First-principles data

MnPd (R-3m)
functional: SevenNet-l3i5 (machine-learned potential)
remark: not the ground state
formation energy: 0.04 eV per atom

LaYAl2O6 (R32)
functional: PBE
formation energy: -3.26 eV per atom

InAl3B2N6 (Cm)
functional: PBE
remark: doubtful: it includes the strain energy of another functional's geometry
formation energy: -0.62 eV per atom

Sr₃Si₂P₄ (C2/c, monoclinic)
functional: r2SCAN
formation energy: -1.04 eV per atom

ScBN2 (P-6m2)
functional: LDA
formation energy: 0.01 eV per atom

Li4SrN2 (I41/amd)
functional: MACE-MPA-0 (machine-learned potential)
formation energy: -0.47 eV per atom

MnPtNi6 (P4/mmm)
functional: PBE
formation energy: -0.08 eV per atom

Ti₂Zr₃Hf₃O₁₆ (C2, monoclinic)
functional: SevenNet-l3i5 (machine-learned potential)
formation energy: -3.31 eV per atom

FeB-type TiSi
functional: PBEsol
formation energy: -0.85 eV per atom
expt.: formation enthalpy -39.2 kcal/mol (298 K)

MgCuZn4O6 (P3m1)
functional: PBE
formation energy: -1.46 eV per atom

SnGeSi₆ (Cm, monoclinic), Cm site ordering, fraction of unlike pairs = 67%
functional: PET-OMat-S (machine-learned potential)
formation energy: 0.08 eV per atom

Sn₂CuAgNi₄ (R3m, rhombohedral)
functional: PET-OMat-S (machine-learned potential)
formation energy: 0.02 eV per atom

Al₃BiO₆ (Pm, monoclinic)
functional: PBEsol
formation energy: -2.44 eV per atom

Co₈NbTa₂Ti (P3m1, trigonal)
functional: PBE
remark: doubtful: it includes the strain energy of another functional's geometry
formation energy: -0.21 eV per atom

Ni₆PtFe (P4/mmm, tetragonal)
functional: PBE
remark: doubtful: it includes the strain energy of another functional's geometry
formation energy: -0.06 eV per atom

FeBC (P6̄m2, hexagonal)
functional: MACE-MPA-0 (machine-learned potential)
formation energy: 0.23 eV per atom

IrTaO₄ (Cmmm, orthorhombic)
functional: PBE
formation energy: -1.79 eV per atom

Sb₂SeTe₂ (R3m, rhombohedral)
functional: rev-vdW-DF2
formation energy: -0.16 eV per atom

Ni₆Co₃FeMn₂ (Pmm2, orthorhombic)
functional: MACE-MPA-0 (machine-learned potential)
formation energy: -0.06 eV per atom

PtPd2NiSi4 (Pm)
functional: PBEsol
formation energy: -0.64 eV per atom

Ni₂NCl (P4̄m2, tetragonal)
functional: LDA
remark: doubtful: it includes the strain energy of another functional's geometry
formation energy: -0.18 eV per atom

YSc2P3 (P4/mmm)
functional: PET-MAD-S 1.6 (machine-learned potential)
formation energy: -1.73 eV per atom

AlInNSb (P3m1, trigonal)
functional: LDA
remark: doubtful: it includes the strain energy of another functional's geometry
formation energy: -0.06 eV per atom

laffittite (HgAgAsS₃)
functional: PBEsol
formation energy: -0.15 eV per atom

LaLi₃ (Fm3̄m, cubic)
functional: PET-MAD-S 1.6 (machine-learned potential)
formation energy: 0.12 eV per atom

NbWTi2O8 (Cm)
functional: LDA
formation energy: -3.02 eV per atom

Al₂BiScO₆ (R3, rhombohedral)
functional: MACE-MPA-0 (machine-learned potential)
formation energy: -2.73 eV per atom

CdPTe₃ (R3̄, rhombohedral)
functional: rev-vdW-DF2
formation energy: -0.05 eV per atom

VCuS₂ (P3̄m1, trigonal)
functional: PBE
remark: not the ground state
formation energy: -0.55 eV per atom

Mg₄As₂Te (P6̄m2, hexagonal)
functional: PBEsol+SOC
formation energy: -0.42 eV per atom

Mn2Co4TlGa (R-3m)
functional: PBEsol
remark: doubtful: it includes the strain energy of another functional's geometry
formation energy: 0.07 eV per atom

GaScN₂ (P4̄m2, tetragonal)
functional: LDA
formation energy: -1.49 eV per atom